Task: estimate the B3LYP-D4/C-PCM result for the first transition state in the aqueous cleavage of the Si-Si bond of SiH(OSiH3)(SiH3)-SiH3 (a cluster model of silicon's native oxide) by water (helped by NH3) (3 further explicit waters, etchant at 1 mol/L, associative path; at this point: Si-O forms and H transfer).
Answer: distance between the central Si and the leaving Si 2.343 angstrom, abs(ν_imag) 770 cm⁻¹, d(Si–O) of the forming bond 2.466 angstrom and attack angle relative to the bond to the leaving group 78 degrees

Task: estimate the B3LYP-D4/C-PCM result for the first transition state in the aqueous cleavage of the Si-Si bond of SiF3-Si(OH)3 (a cluster model of silicon) by F⁻ (3 further explicit waters, etchant at 1 mol/L, associative path; at this point: Si-F forms).
Answer: distance between the central Si and the leaving Si 2.346 angstrom, abs(ν_imag) 50 cm⁻¹, d(Si–F) of the forming bond 2.809 angstrom and attack angle relative to the bond to the leaving group 75 degrees

Q: What does B3LYP-D4/C-PCM give for the intermediate in the aqueous oxidation of the Si-Si bond of Si(SiH3)2F-SiH3 (a cluster model of silicon) by peracetic acid with HF (3 further explicit waters, etchant at 1 mol/L, its parts already together, multistep oxidation; at this point: adduct)?
A: The distance between the central Si and the leaving Si is 2.357 angstrom, the interatomic distance between Si and O in the new bond is 2.020 angstrom and the angle between the newly bound group and the leaving group at the reaction center is 85 degrees.

Q: What does ωB97X-D3(BJ) give for the transition state for gas-phase oxidative addition of Si₂H₆ to Mo(CH₂CHCHCH₂)₂ to give Mo(CH₂CHCHCH₂)₂(SiH₃)₂ (triplet path)?
A: The length of the Si-Si bond being cleaved is 2.46 angstrom, the MBO of the breaking Si–Si bond is 0.66, the d(Mo-Si), shorter forming bond is 2.48 angstrom, the TS Mayer bond order, shorter forming Mo–Si bond is 0.68, the TS Mo-Si distance (longer forming bond) is 3.05 angstrom and the longer forming Mo-Si bond, Mayer bond order is 0.23.

Q: What does B3LYP-D4/C-PCM give for the second transition structure in the aqueous cleavage of the silicon-silicon bond of Si(SiH₃)(OH)₂-SiH₃ (a cluster model of silicon) by water (6 further explicit waters, in pure water, associative path; at this point: Si-Si breaks)?
A: The distance between the central Si and the leaving Si is 3.010 angstrom and the abs(ν_imag) is 107 cm⁻¹.

Task: estimate the B3LYP-D4/C-PCM result for the transition state in the aqueous oxidation of the Si-Si bond of SiH2F-SiH3 (a cluster model of silicon) by H2O2 with HCl (3 further explicit waters, etchant at 1 mol/L, its parts already together, one-step oxidation; at this point: 3 Si-O bonds form, Si-Si breaks, O-O breaks and 2 H transfers).
Answer: distance between the central Si and the leaving Si 2.431 angstrom and abs(ν_imag) 470 cm⁻¹

Q: What does B3LYP-D4/C-PCM give for the fourth transition state in the aqueous cleavage of the Si-Si bond of SiH(NH2)2-SiH3 (a cluster model of silicon-rich nitride) by HF (3 further explicit waters, etchant at 1 mol/L, associative path; at this point: Si-Si breaks)?
A: The distance between the central Si and the leaving Si is 3.241 angstrom and the abs(ν_imag) is 147 cm⁻¹.

Q: What does B3LYP-D4/C-PCM give for the first transition state in the aqueous cleavage of the Si-Si bond of Si(OH)3-SiH(SiH3)2 (a cluster model of silicon) by F⁻ (3 further explicit waters, etchant at 1 mol/L, associative path; at this point: Si-F forms)?
A: The distance between the central Si and the leaving Si is 2.334 angstrom, the abs(ν_imag) is 133 cm⁻¹, the d(Si–F) of the forming bond is 2.208 angstrom and the attack angle relative to the bond to the leaving group is 76 degrees.

Q: What does B3LYP-D4/C-PCM give for the first transition state in the aqueous oxidation of the Si-Si bond of SiH2(OH)-SiH3 (a cluster model of silicon) by H2O2 with F⁻ (3 further explicit waters, etchant at 1 mol/L, its parts already together, multistep oxidation; at this point: Si-O forms and H transfer) (remark: the vibrations don't confirm a saddle)?
A: The distance between the central Si and the leaving Si is 2.350 angstrom, the abs(ν_imag) is 30 cm⁻¹, the d(Si–O) of the forming bond is 2.461 angstrom and the attack angle relative to the bond to the leaving group is 82 degrees.

Q: What does B3LYP-D4/C-PCM give for TS-1 of Si-Si bond breaking by water in the silicon model cluster Si(OH)₃-SiF₃ in aqueous solution (3 further explicit waters, in pure water, associative path; at this point: Si-O forms)?
A: The distance between the central Si and the leaving Si is 2.350 angstrom, the abs(ν_imag) is 133 cm⁻¹, the d(Si–O) of the forming bond is 2.334 angstrom and the attack angle relative to the bond to the leaving group is 176 degrees.

Task: estimate the B3LYP-D4/C-PCM result for the second transition state in the aqueous cleavage of the Si-Si bond of Si(OH)3-Si(GeH3)3 (a cluster model of SiGe) by HF2⁻ (3 further explicit waters, etchant at 1 mol/L, associative path; at this point: Si-Si breaks) (remark: the vibrations don't confirm a saddle).
Answer: distance between the central Si and the leaving Si 2.979 angstrom and abs(ν_imag) 28 cm⁻¹

Task: estimate the B3LYP-D4/C-PCM result for the second intermediate in the aqueous oxidation of the Si-Si bond of Si(OH)3-Si(GeH3)3 (a cluster model of SiGe) by peracetic acid (3 further explicit waters, etchant at 1 mol/L, multistep oxidation; at this point: adduct).
Answer: distance between the central Si and the leaving Si 2.367 angstrom

Task: estimate the B3LYP-D4/C-PCM result for the first transition state in the aqueous cleavage of the Si-Si bond of Si(OH)3-SiH2CH3 (a cluster model of carbon-doped silicon) by HF2⁻ (3 further explicit waters, etchant at 1 mol/L, associative path; at this point: Si-F forms and H transfer).
Answer: distance between the central Si and the leaving Si 2.328 angstrom, abs(ν_imag) 150 cm⁻¹, d(Si–F) of the forming bond 2.317 angstrom and attack angle relative to the bond to the leaving group 76 degrees

Q: What does B3LYP-D4/C-PCM give for the second transition state in the aqueous cleavage of the Si-Si bond of Si(OH)3-Si(GeH3)3 (a cluster model of SiGe) by water (3 further explicit waters, in pure water, direct path with no adduct; at this point: H transfer)?
A: The distance between the central Si and the leaving Si is 4.751 angstrom and the abs(ν_imag) is 750 cm⁻¹.

Task: estimate the B3LYP-D4/C-PCM result for the second intermediate in the aqueous cleavage of the Si-Si bond of Si(SiH3)3-SiH3 (a cluster model of silicon) by water (helped by H3PO4) (3 further explicit waters, etchant at 1 mol/L, associative path; at this point: with the bond broken and a new group on the center).
Answer: distance between the central Si and the leaving Si 4.214 angstrom, interatomic distance between Si and O in the new bond 1.694 angstrom and angle between the newly bound group and the leaving group at the reaction center 43 degrees

Q: What does B3LYP-D4/C-PCM give for the first transition state in the aqueous oxidation of the Si-Si bond of Si(SiH3)(OH)2-SiH3 (a cluster model of silicon) by H2O2 (4 further explicit waters, etchant at 1 mol/L, multistep oxidation; at this point: Si-O forms and H transfer)?
A: The distance between the central Si and the leaving Si is 2.364 angstrom, the abs(ν_imag) is 460 cm⁻¹, the d(Si–O) of the forming bond is 1.989 angstrom and the attack angle relative to the bond to the leaving group is 85 degrees.

Task: estimate the B3LYP-D4/C-PCM result for the first TS in OH⁻-mediated Si-Si bond cleavage of the silicon cluster Si(SiH₃)F₂-SiH₃ in water (4 further explicit waters, etchant at 1 mol/L, associative path; at this point: Si-O forms and 2 H transfers).
Answer: distance between the central Si and the leaving Si 2.348 angstrom, abs(ν_imag) 834 cm⁻¹, d(Si–O) of the forming bond 2.509 angstrom and attack angle relative to the bond to the leaving group 77 degrees

Q: What does B3LYP-D4/C-PCM give for INT1 on the aqueous pathway for F⁻ scission of the Si–Si bond of the silicon model cluster Si(OH)₃–SiF₃ (3 further explicit waters, etchant at 1 mol/L, associative path; at this point: adduct)?
A: The distance between the central Si and the leaving Si is 2.420 angstrom, the interatomic distance between Si and F in the new bond is 1.721 angstrom and the angle between the newly bound group and the leaving group at the reaction center is 178 degrees.

Q: What does ωB97X-D3(BJ) give for the transition state for gas-phase oxidative addition of Si₂H₆ to Ru(CH₂CHCH₂)₂ to give Ru(CH₂CHCH₂)₂(SiH₃)₂ (singlet path, step 2 of 2)?
A: The scissile Si–Si bond distance is 2.75 angstrom, the Mayer BO for the Si-Si bond that undergoes cleavage is 0.27, the Ru–Si bond length (shorter bond formed by the reaction) is 2.26 angstrom, the MBO of the shorter Ru–Si bond formed by the reaction is 0.97, the bond distance d_Ru–Si of the longer bond created by the reaction is 2.37 angstrom and the ruthenium–silicon Mayer bond order for the longer bond formed during the reaction is 0.75.

Task: estimate the B3LYP-D4/C-PCM result for the fourth intermediate in the aqueous cleavage of the Si-Si bond of SiH(NH2)2-SiH3 (a cluster model of silicon-rich nitride) by water (3 further explicit waters, in pure water, associative path; at this point: with the bond broken and a new group on the center).
Answer: distance between the central Si and the leaving Si 4.425 angstrom

Task: estimate the B3LYP-D4/C-PCM result for the second transition state in the aqueous cleavage of the Si-Si bond of SiF3-Si(SiH3)(GeH3)2 (a cluster model of SiGe) by OH⁻ (3 further explicit waters, etchant at 1 mol/L, associative path; at this point: Si-Si breaks).
Answer: distance between the central Si and the leaving Si 3.151 angstrom and abs(ν_imag) 73 cm⁻¹